With r²SCAN+rVV10, we obtain for Bi4Si3O12(110) with an AlInAs2(112) [zincblende (110)] overlayer a work per unit area to separate the interface into two free surfaces of 0.743 J/m^2, a minimum distance across the interface d_min of 1.74 Å and an interface dipole Δ of 0.398 eV.
Calculations on P-4m2 InGaAs2(112) [zincblende (110)] on Fd-3m ZnGa2O4(110) with r²SCAN+rVV10 yield a work per unit area to separate the interface into two free surfaces of 1.21 J/m^2, a minimum distance across the interface d_min of 1.95 Å and an interface dipole Δ of -0.426 eV.
Calculations on the hexagonal BN(0001)/hexagonal CdS(11-20) interface with r²SCAN+rVV10 with HSE06 band edges yield a ΔEv (BN relative to CdS) of -0.538 eV and a ΔEc (BN relative to CdS) of 2.79 eV.
Calculations on Ir(001) in contact with MgF2(110) with r²SCAN+rVV10 yield an equilibrium interfacial distance d0 of 2.22 Å.
Calculations on NbGa3(001) with a Be(0001) overlayer with r²SCAN+rVV10 yield a work per unit area to separate the interface into two free surfaces of 2.91 J/m^2, a minimum distance across the interface d_min of 2.31 Å and a ΔΦ (Be relative to NbGa3) of 0.986 eV.
Calculations on a HfSSe/Mo0.5W0.5Se2 heterobilayer with r²SCAN+rVV10 with HSE06 band edges (remark: this method failed a lab check: barrier for holes) yield a ΔEv (Mo0.5W0.5Se2 relative to HfSSe) of 0.730 eV.
Calculations on I-4 Cu2ZnSnSe4(001) on I41/amd In2S3(001) with r²SCAN+rVV10 with HSE06 band edges yield a ΔEv (Cu2ZnSnSe4 relative to In2S3) of 1.47 eV and a ΔEc (Cu2ZnSnSe4 relative to In2S3) of 0.306 eV.
With r²SCAN+rVV10 with HSE06 band edges, we obtain for Fm-3m Cu(111) on R3m InSe(0001) (remark: this method failed a lab check: a barrier's change between two metals on one substrate) an n-type barrier height of -0.102 eV and a p-type barrier height of 1.23 eV.
With r²SCAN+rVV10 with HSE06 band edges, we obtain for the BiOBr(001)/cubic PbTiO3(100) interface, lattice match 2 a ΔEv (BiOBr relative to PbTiO3) of -1.59 eV and a ΔEc (BiOBr relative to PbTiO3) of -1.50 eV.
Calculations on the interface of InGaAs (In content 12.5%) with In0.5625Al0.25Ga0.1875As0.8125P0.1875, pseudomorphic on GaAs(001) with HSE06 with spin–orbit coupling yield a ΔEc (In0.5625Al0.25Ga0.1875As0.8125P0.1875 relative to In0.125Ga0.875As) of 0.0598 eV, a ΔEv (In0.125Ga0.875As relative to In0.5625Al0.25Ga0.1875As0.8125P0.1875) of 0.0901 eV, a computed Eg(In0.125Ga0.875As) of 1.09 eV and a computed Eg(In0.5625Al0.25Ga0.1875As0.8125P0.1875) of 1.24 eV.
With r²SCAN+rVV10, we obtain for AgCuS(010) with a Ba3As2O8(01-12) overlayer a work per unit area to separate the interface into two free surfaces of 0.745 J/m^2, a minimum distance across the interface d_min of 1.89 Å and an interface dipole Δ of -1.50 eV.
With r2SCAN, we obtain for La8Co (No. 225) (remark: the crystal is unstable) an energy released on reaction with solid magnesium of 0.59 eV per Mg atom.
Calculations on Ru(0001) in contact with corundum-structured In2O3(0001) with r²SCAN+rVV10 yield an equilibrium interfacial distance d0 of 2.31 Å.
With r²SCAN+rVV10, we obtain for ScN(100) with a cubic TaN(100) overlayer (remark: this method failed a lab check: work of separation) a work per unit area to separate the interface into two free surfaces of 4.05 J/m^2.
With r²SCAN+rVV10 with HSE06 band edges, we obtain for the Y2C(0001)/rhombohedral InSe(0001) interface (remark: this method failed a lab check: a barrier's change between two metals on one substrate) an n-type barrier height of -0.220 eV and a p-type barrier height of 1.34 eV.
With r²SCAN+rVV10 with HSE06 band edges, we obtain for the trigonal La2O3(0001)/CuInS2(101) interface a ΔEv (La2O3 relative to CuInS2) of -1.67 eV and a ΔEc (La2O3 relative to CuInS2) of 2.42 eV.
With r²SCAN+rVV10, we obtain for Sb(0001) in contact with rutile-structured TiO2(101) (remark: this method failed a lab check: a work of adhesion's change between two substrates) a reversible work per unit area to separate the interface into two free surfaces of 0.300 J/m^2, a min(W_sep, 2γ_metal) of 0.301 J/m^2 and a wetting angle θ of 90.0 degrees.
With r²SCAN+rVV10 with HSE06 band edges, we obtain for Pmc21 ScAlN2(010) [wurtzite (10-10)] on F-43m BP(100) a ΔEv (ScAlN2 relative to BP) of -2.90 eV and a ΔEc (ScAlN2 relative to BP) of -0.641 eV.
Calculations on TiN(100) with a bcc W(100) overlayer with r²SCAN+rVV10 yield a work per unit area to separate the interface into two free surfaces of 2.87 J/m^2, a minimum distance across the interface d_min of 2.19 Å and a ΔΦ (W relative to TiN) of 1.66 eV.
With r²SCAN with HSE06 band edges, we obtain for Al in contact with a-HfSiO4 (remark: a learned potential made the glass; doubtful) a p-type barrier height of 4.87 eV.
With r²SCAN+rVV10 with HSE06 band edges, we obtain for the Zn2SnO4(001) [spinel (100)]/Ba2ZnSb2(110) interface a ΔEv (Zn2SnO4 relative to Ba2ZnSb2) of -2.83 eV and a ΔEc (Zn2SnO4 relative to Ba2ZnSb2) of -0.634 eV.
With r²SCAN+rVV10 with HSE06 band edges, we obtain for the Rh2O3(100)/triclinic HfZrO4(001) [baddeleyite (001)] interface a ΔEv (Rh2O3 relative to HfZrO4) of 1.93 eV and a ΔEc (Rh2O3 relative to HfZrO4) of -0.877 eV.
Calculations on Pt3In7 (Im-3m) with r2SCAN yield a shear modulus of 49 GPa and a Young's modulus of 127 GPa.
With r²SCAN+rVV10 with HSE06 band edges, we obtain for the SnSe2(0001)/Ag2BaGeS4(100) interface a ΔEv (SnSe2 relative to Ag2BaGeS4) of -0.756 eV and a ΔEc (SnSe2 relative to Ag2BaGeS4) of -1.11 eV.
Calculations on Ti5Si3(10-10) with a ScAs(100) overlayer with r²SCAN+rVV10 yield a work per unit area to separate the interface into two free surfaces of 2.57 J/m^2, a minimum distance across the interface d_min of 2.55 Å and a ΔΦ (ScAs relative to Ti5Si3) of 0.661 eV.
With r2SCAN, we obtain for MnNi5 (Cmmm) a density of 8.80 g/cc, a decomposition energy ΔEd (compound minus competing phases) of 7 meV atom⁻¹, a cohesive energy of 4.54 eV/atom and an electronic density of states at the Fermi level N(EF) of 0.63 per eV per atom.
Calculations on MgGeAs2(001) with a TbHg(100) overlayer with r²SCAN+rVV10 yield a minimum distance across the interface d_min of 2.73 Å and an interface dipole Δ of -1.01 eV.
Calculations on Pb(111) in contact with LaScO3(001) with r²SCAN+rVV10 (remark: this method failed a lab check: a work of adhesion's change between two substrates) yield a reversible work per unit area to separate the interface into two free surfaces of 0.580 J/m^2, a min(W_sep, 2γ_metal) of 0.581 J/m^2 and a wetting angle θ of 75.6 degrees.
With r²SCAN+rVV10, we obtain for Pt2B(0001) with a Nb21S8(110) overlayer a work per unit area to separate the interface into two free surfaces of 4.97 J/m^2, a minimum distance across the interface d_min of 2.33 Å and a ΔΦ (Nb21S8 relative to Pt2B) of -1.83 eV.
With HSE06 with spin–orbit coupling, we obtain for the interface of Al0.875Ga0.125As0.3125P0.6875 with AlGaP (Al content 75%), pseudomorphic on AlAs0.125P0.875(110) a ΔEc (Al0.75Ga0.25P relative to Al0.875Ga0.125As0.3125P0.6875) of 0.0294 eV, a ΔEv (Al0.875Ga0.125As0.3125P0.6875 relative to Al0.75Ga0.25P) of 0.163 eV, a computed Eg(Al0.875Ga0.125As0.3125P0.6875) of 2.03 eV and a computed Eg(Al0.75Ga0.25P) of 2.22 eV.
Calculations on Cd(0001) on NaCl(001) (rock salt structure) with r²SCAN+rVV10 with HSE06 band edges yield an n-type barrier height of 2.73 eV.
Calculations on MgTi2O5(001) with a ZnTe(110) overlayer with r²SCAN+rVV10 yield a work per unit area to separate the interface into two free surfaces of 0.371 J/m^2, a minimum distance across the interface d_min of 1.97 Å and an interface dipole Δ of 1.38 eV.